Calculated properties

| compound | space group | system | functional | remark | result |
|---|---|---|---|---|---|
| initially clean α-Al₂O₃(0001) after substitution of O by 2 F (0.7 nm⁻²) | - | recoil ejection of AlF from the surface, outward normal recoil of the whole AlF group, 2 Al-O and 1 Al-F bonds to the surface, Al 1.63 Å below the highest atom, 1.37 nm² cell at 0 K | r2SCAN+rVV10 on r2SCAN geometries | not checked against measurements | energy to remove a neutral AlF fragment to infinity without any relaxation 10.93 eV |
| wurtzite GaN with In on 16.7% of the cation sites | - | (0001) film at -2% biaxial strain, one quasi-random Ga40In8N48 cell, uniform polarization reversal through the layered hexagonal structure | r2SCAN | not checked against measurements | transition-state energy for polarization switching, relative to the initial polar state 621.3 meV per formula unit; ΔE between final and initial polarization states, E_final − E_initial, with dopants kept on their original sites 0.2 meV per formula unit; ½ΔP on switching, c-axis component 136.4 μC cm⁻² |
| reactant complex of the gas-phase reaction Hf(MeCp)2(CH3)2 + Si(OH)(CH3)(OSiH3)2 → Hf(OSi(CH3)(OSiH3)2)(MeCp)(CH3)2 + MeCpH | - | singlet; second reactant: a molecular model of a silanol beside a methyl; surface modeled: a low-k organosilicate; MeCpH: 1-methylcyclopentadiene | ωB97X-D3(BJ) | - | interatomic distance R(Hf-C) for the bond cleaved during the reaction 2.50 angstrom; Hf-C Mayer bond order (bond broken by the reaction) 1.69; interatomic distance R(H-O) for the bond cleaved during the reaction 0.97 angstrom; H-O Mayer bond order (bond broken by the reaction) 0.85; distance between the Hf and O atoms that become bonded in the reaction 3.97 angstrom; Mayer bond order (MBO) of the Hf–O bond created during the reaction 0.02 |
| amorphous SiO2 | - | one NH3 molecule, at one cell's bottleneck, in a ring of 11 Si and 11 O atoms, centred 2.2 Å from the nearest atom of the undisturbed glass, closest contact H to O 2.10 Å, at the transition state | r2SCAN+rVV10 | a learned potential made the glass; a lower path may be missing | 7th highest harmonic frequency of the guest (host atoms fixed) 460 cm-1; 8th highest harmonic frequency of the guest (host atoms fixed) 330 cm-1; 9th highest harmonic frequency of the guest (host atoms fixed) 280 cm-1; 10th highest harmonic frequency of the guest (host atoms fixed) 240 cm-1; 11th highest harmonic frequency of the guest (host atoms fixed) 170 cm-1 |
| tetragonal TiTaN₂ | I4₁/amd | zinc diffusion via vacancies, alloy with ordered site occupancy, diffusing atom at a N lattice site, forming a pair with a missing N atom | r2SCAN | this method missed its lab check; diffusion in real samples may be far faster | activation energy for diffusion including the vacancy formation energy relative to N₂ 4.18 eV |
| the reaction Ta(CH3O)2(NH2)* + H* → Ta(CH3O)(NH2)* + CH3OH* on N-terminated ε-TaN(10-11) | - | - | RPBE//rev-vdW-DF2 | probably too high; only an estimate, as no saddle converged | ΔE‡ from the separately adsorbed reactants 1.57 eV |
| amorphous mixed oxide of indium, gallium and zinc in the atomic proportions 1:3:6 | - | In atom (neighbours O at 2.05, 2.05, 2.10 and 2.17 Å; nearest metal Ga at 3.22 Å; 2.55 Å from the defect) at an O vacancy (charge +2; the missing O was bonded to 3 In and 1 Zn; nearest metals Zn at 2.4 Å, In at 2.4 Å, In at 2.5 Å, In at 2.7 Å and In at 2.9 Å) | HSE06 on r2SCAN geometries | such values missed their lab check, which had only other elements; a learned potential made the glass; includes a lasting rearrangement of the glass | ¹¹⁵In NQCC (C_Q) -251 MHz; η (EFG) 0.80 |
| intralayer interstitial Ti in free-standing monolayer WSe₂ (2H phase) | - | - | HSE06 | the same atoms are lower as another defect; a charge is only barely stable; such values missed their lab check | trap level E_t − E_v (+1/0) 0.14 eV; trap depth E_c − E_t (+1/0) 1.93 eV; defect level ε(+1/0) with respect to the vacuum level -5.33 eV |
| bond-breaking step N₂H₄* → NH₂NH* + hydrogen adatom on iridium (111) with a preadsorbed CH₂CHCH₂ density of 2.9 nm⁻² | - | surface cell area 1.03 nm² | rev-vdW-DF2 | this method missed its lab check on clean surfaces' barriers | barrier height from the adsorbed reactant to the transition state 0.68 eV; transition-state energy relative to that on the clean surface, both referenced to the gas phase 0.57 eV |
| hfac adsorbed on Al/Cu-terminated η2-CuAl(001) (axes b < c < a) | - | hfac: hexafluoroacetylacetonate | optB88-vdW//rev-vdW-DF2 | the same calculation in rev-vdW-DF2 missed its lab check; some starts fell apart, so it may be short-lived | E_form using H₂O, CH₄, HF and H₂ gases as references 6.11 eV |
| monoclinic ZrO₂ | - | zirconium-site technetium (Tc_Zr), charge -1, spin 1, about C1 symmetry, nucleus: O with 3 Zr at 2.09 to 2.16 Å, 2.71 Å from the atom with the most spin | HSE06 | - | smallest-magnitude principal value of the ¹⁷O hyperfine tensor -10.2 MHz; principal component of A(¹⁷O) with the second-largest magnitude -10.7 MHz; ¹⁷O principal hyperfine coupling constant (largest in magnitude) -18.3 MHz; core correction A_1c to the ¹⁷O Fermi-contact hyperfine coupling 1.87 MHz |
| one additional N atom incorporated in an amorphous TaC matrix | - | single cell, highest saddle point on the lowest-barrier percolation path, Ta neighbors at 1.91, 1.98 and 2.00 Å, no ZPE correction | PBEsol on rescaled r2SCAN geometries | not checked against measurements; the glass itself settled at a site, which makes this unsure; a cell of the glass isn't fully settled; the settled glass's own saddles weren't calculated, which makes the barrier unsure; a most stable site has a host atom moved to another place, and a lower one may have been missed; the chain of hops may not join up in DFT; for H in metallic glasses such barriers are mostly above the measured ones; a learned potential made the glass | energy barrier to diffusion E_diff 4.46 eV |
| pristine cobalt (0001) substrate | - | C atom (bonded to 2 H, C and Ga; C-C 1.53 Å, C-Ga 2.05 Å; one of 2 alike) of intact adsorbed GaEt3, adsorption density 1.19 nm⁻² | r2SCAN+rVV10 | at best metastable, as a reacted form is lower | d_min(C–H) 1.10 angstrom; largest bond length d(C–H) 1.13 angstrom; vertical position with respect to the top non-H surface atom prior to adsorption 2.6 angstrom |
| initially clean Ta(110) after adsorption of 26.1 O atoms per nm² | - | 0.92 nm² surface cell | r2SCAN+rVV10 | a rebuilt layer, which a real surface needn't reach; from a provisional projection | avg. O-Ta ICOHP (added O bonded to 4 Ta, ≥1 of them over 0.6 Å above it) -3.82 eV; average O-Ta bond order (ICOBI) for added O bonded to 4 Ta (at least one of them more than 0.6 Å above the O) 0.45 |
| zinc-blende GaAs | - | gallium-site rhenium (Re_Ga), charge 0, atom: Ga with 4 As at 2.45 to 2.48 Å, 4.0 Å from the defect | r2SCAN | - | ground-state Bader charge of Ga 0.64 e; Bader charge difference Δq of Ga (defective minus pristine crystal) -0.03 e |
| gaseous TaCl4(NH2) | - | name: amidotetrachlorotantalum | binary-encounter-Bethe (BEB) theory on G0W0 levels//ωB97X-D3(BJ) | not checked against measurements | maximum total electron ionization cross section σ_max 20.7 Å²; incident electron energy at maximum ionization cross section 70 eV |
| initially clean Rh(111) after adsorption of 8.0 Br atoms per nm² | - | 0.75 nm² surface cell | rev-vdW-DF2//r2SCAN+rVV10 | r2SCAN+rVV10 missed its lab check on level shifts; r2SCAN+rVV10's magnetism here may be an artefact | work function 5.29 eV; change in work function from the unmodified surface -0.16 eV |
| Si(100)-(2×1), with one H on each dimer atom | - | etch step (*Si)2(*SiH)SiH + F2(g) → (*Si)(*SiH)SiHF + *SiF (F2 breaking the Si-Si back bond; doped with As; As in place of a subsurface Si, two bonds from the site), 1.18 nm² cell | HSE06-D3(BJ)//r2SCAN+rVV10 | a state is metallic, and so sensitive to the k-mesh; its electronic state is in doubt; its k-points omit Γ, so the gap may be too wide | calculated E_g of the thin slab before reaction, surface states included 0.00 eV |
| non-crystalline Ga-Zn oxide of metal composition Ga:Zn = 5:1 | - | O atom (bonded to 2 Ga and 1 Zn at 1.82 to 2.02 Å), quenched sample no. 5, free of defects | HSE06 on r2SCAN geometries | such values missed their lab check; a learned potential made the glass | C_Q (e²qQ/h) of ¹⁷O 3.72 MHz |
| amorphous mixed oxide of indium, gallium and zinc in the atomic proportions 2:1:3 | - | O atom (bonded to 2 In and 1 Ga; 2.83 Å from the defect) at interstitial H (charge -1; as a hydroxyl; nearest metals Zn at 2.4 Å, Ga at 2.5 Å, Ga at 2.5 Å, Ga at 2.6 Å and Zn at 3.3 Å) | r2SCAN | not checked against measurements; a learned potential made the glass; metals trap two of the electrons, and in HSE06 such forms are almost never as stable as charge +1; includes a lasting rearrangement of the glass; without the cell's charged background, about 0.2 eV higher per unit of positive charge; with the core hole its sign may differ | initial-state chemical shift of the O 1s binding energy from its mean in the defect-free film -0.06 eV; initial-state oxygen 1s core-electron binding energy minus that of the same atom without the defect -0.13 eV |
| adsorbate-free InP(110) | - | reaction Al(CH3)3(g) → Al(CH3)2* + CH3* (dissociative adsorption; Al(CH3)2 goes to the P atom and CH3 to the In atom) at two top atoms that face each other across a trough (bare In and bare P), 1.47 nm² supercell | HSE06-D3(BJ)//r2SCAN+rVV10 | its k-points omit Γ, so the gap may be too wide | calculated thin-slab E_g including surface states prior to reaction 2.37 eV; slab HOMO energy vs. vacuum before reaction -5.83 eV; vacuum-referenced LUMO level of the slab prior to the reaction -3.46 eV |
| the aqueous cleavage of the Zn-O bond of Zn(OH)(H2O)2-OIn(OH)2(H2O) (a cluster model of an oxide of In, Ga, Zn or Sn, such as IGZO or ITO) by HF with H3O⁺ | - | 3 further explicit waters, etchant at 1 mol/L, its parts already together, a path on which the metal first binds the new group | PBE0-D3(BJ)/SMD//B3LYP-D4 | this method missed its lab check; the change with temperature is unreliable; the metal has fewer neighbors than in many solids, so may react far more easily than its film; the metal may hold too few waters; ωB97M-V's barriers on metals are below measured ones; forms with a further bridge, which can be much lower, were left out | base-10 logarithm of the per-bond Eyring rate in s⁻¹ at 80 °C and a pre-associated etchant concentration of 1 mol L⁻¹ 8.6 |
| one additional B atom incorporated in an amorphous Ti₃₅Al₁₅N₅₀ matrix | - | mean across supercells | r2SCAN | not checked against measurements; the glass itself settled at a site, which makes this unsure; the glass itself settled at a saddle, which makes this unsure; a most stable site has a host atom moved to another place, and a lower one may have been missed; a site's energy may be too low, if the glass itself settled; a cell of the glass isn't fully settled; the settled glass's own saddles weren't calculated, which makes the barrier unsure; a learned potential made the glass | zero-point correction to the activation energy of diffusion -0.03 eV |
| Si(111) surface covered with adsorbed hydrogen | - | neutral Pb atom on Si's site, 1.15 nm² surface cell | r2SCAN+rVV10 | this method missed its lab check | energy of the substituent in the top layer relative to layer 8 (negative if favourable) 0.17 eV; E_seg(8→2) (negative = favourable) -0.07 eV; segregation energy from the eighth atomic layer to the third atomic layer (negative if favourable) -0.13 eV; energy of segregation from the 8th to the 4th atomic layer (negative when favoured) -0.03 eV |
| reaction Ru(Me-amd)2(CO)2* → Ru(Me-amd)2(CO)* + CO* on Ru(0001) precovered with 5.0 CH3 per nm² | - | 1.59 nm² cell, Me-amd: N,N'-dimethylacetamidinate | r2SCAN+rVV10//rev-vdW-DF2 | the same calculation in rev-vdW-DF2 missed its lab check on clean surfaces' barriers | barrier height from the adsorbed reactant to the transition state 0.65 eV |
| zinc-blende AlAs | F-43m | Be on Al's site next to a vacancy of As, charge -1, Cs symmetry, local vibrational mode: the highest of 3 | RPBE at r2SCAN's lattice | - | vibrational wavenumber in the harmonic approximation using a cell with 64 sites and a single k point 564 cm-1 |
| sinoite (Si₂N₂O) | - | complex of silicon-site phosphorus and nitrogen-site carbon (P_Si–C_N), charge +1, spin 1/2, about C1 symmetry, nucleus: Si with 1 O at 1.62 Å, 2 N at 1.71 to 1.72 Å and 1 C at 1.83 Å, 1.83 Å from the atom with the most spin, mean of 2 alike | r2SCAN on HSE06 geometries | the isotropic part lacks core polarization | isotropic hyperfine constant a(²⁹Si) 34.4 MHz; axial component b of the ²⁹Si hyperfine tensor (A∥ = a + 2b) 0.97 MHz |
| α-GaN | - | complex of a nitrogen vacancy and nitrogen-site sulfur (V_N–S_N), charge +1, spin 1/2, about C1 symmetry, nucleus: S with 4 Ga at 2.26 to 2.34 Å, part of the defect, 3.61 Å from the atom with the most spin | PBEsol on HSE06 geometries | the isotropic part lacks core polarization | isotropic hyperfine parameter a for ³³S 0.34 MHz; anisotropic ³³S hyperfine parameter b (A∥ = a + 2b) -0.18 MHz |
| clean (110)-oriented InSb surface | - | reaction AsH3(g) → AsH2* + H* (dissociative adsorption; AsH2 goes to the In atom and H to the Sb atom) at two bonded surface atoms (bare In and bare Sb), 1.80 nm² surface cell | r2SCAN+rVV10 | - | ZPE shift of the forward reaction barrier, from the adsorbed state -0.10 eV; zero-point vibrational energy (ZPVE) correction to the TS energy, relative to the separated reactants -0.06 eV; ZPE contribution to the adsorption energy of the precursor state before reaction 0.04 eV; difference in zero-point energy between the product and the separated reactants (product minus reactants) -0.01 eV |
| diamond-cubic Ge | Fd3̄m | complex of nitrogen on a lattice site and aluminum on a lattice site (N_Ge–Al_Ge), at the measured lattice, charge -1, spin 1/2, about Cs symmetry, nucleus: Ge with 4 Ge at 2.45 Å, 6.2 Å from the atom with the most spin, mean of 2 alike | HSE06 | this charge is never the stable one; the isotropic part lacks core polarization | isotropic component of the germanium-73 hyperfine tensor -9.56 MHz; ⁷³Ge dipolar hyperfine constant T (A∥ = a_iso + 2T) -1.08 MHz |
| the reaction cyclo[C(CH2CH3)(SiH)CHCHCHCH]* → cyclo[C(CH2CH3)(Si)CHCHCHCH]* + H* on Co/Si-terminated CoSi2(110) | - | - | r2SCAN+rVV10//rev-vdW-DF2 | the same calculation in rev-vdW-DF2 missed its lab check | barrier height from the adsorbed reactant to the transition state 0.46 eV |
| CH₃(ads) on (Al,Ni)-terminated NiAl(110) with Al(CH₃)(ads) already present at 5.3 nm⁻² | - | surface cell area 0.94 nm² | rev-vdW-DF2 | - | sum of net atomic Bader charges over the adsorbate -0.72 e; adsorption-induced work function change 0.10 eV; maximum harmonic vibrational wavenumber of the adsorbate 3019 cm-1 |